{"compound": "C8H10O3", "space_group": "P2_1", "method": "r2SCAN + spin-orbit coupling", "spin splitting ΔEVB [meV]": 0.00, "spin splitting of the conduction band [meV]": 0.00}
{"compound": "C12H23PSe", "space_group": "P-1", "method": "r2SCAN + spin-orbit coupling", "spin splitting ΔEVB [meV]": 0.00, "k-linear spin-splitting coefficient of the valence band [eV Å]": 0.00, "spin splitting of the conduction band [meV]": 0.00, "spin-splitting coefficient αCB [eV Å]": 0.00}
{"compound": "CsGaS3", "space_group": "P2_1/c", "method": "r2SCAN + spin-orbit coupling", "spin splitting ΔEVB [meV]": 0.00, "k-linear spin-splitting coefficient of the valence band [eV Å]": 0.00, "spin splitting of the conduction band [meV]": 0.00, "spin-splitting coefficient αCB [eV Å]": 0.00}
{"compound": "SrIn2Te2Se2", "space_group": "Cccm", "method": "r2SCAN + spin-orbit coupling", "spin splitting ΔEVB [meV]": 0.00, "k-linear spin-splitting coefficient of the valence band [eV Å]": 0.00, "spin splitting of the conduction band [meV]": 0.00, "spin-splitting coefficient αCB [eV Å]": 0.00}
{"compound": "Cs2NaAlSb2", "space_group": "Ibam", "method": "r2SCAN + spin-orbit coupling", "spin splitting ΔEVB [meV]": 0.00, "k-linear spin-splitting coefficient of the valence band [eV Å]": 0.00, "spin splitting of the conduction band [meV]": 0.00, "spin-splitting coefficient αCB [eV Å]": 0.00}
{"compound": "Rb3KMo2O8", "space_group": "P-3m1", "method": "r2SCAN + spin-orbit coupling", "spin splitting ΔEVB [meV]": 0.00, "k-linear spin-splitting coefficient of the valence band [eV Å]": 0.00, "spin splitting of the conduction band [meV]": 0.00, "spin-splitting coefficient αCB [eV Å]": 0.00}
{"compound": "FrBrCl2", "space_group": "R-3m", "method": "r2SCAN + spin-orbit coupling", "spin splitting ΔEVB [meV]": 0.00, "k-linear spin-splitting coefficient of the valence band [eV Å]": 0.00, "spin splitting of the conduction band [meV]": 0.00, "spin-splitting coefficient αCB [eV Å]": 0.00}
{"compound": "(HBr)(Br2)", "space_group": "P-1", "method": "r2SCAN + spin-orbit coupling", "spin splitting ΔEVB [meV]": 0.00, "k-linear spin-splitting coefficient of the valence band [eV Å]": 0.00, "spin splitting of the conduction band [meV]": 0.00, "spin-splitting coefficient αCB [eV Å]": 0.00}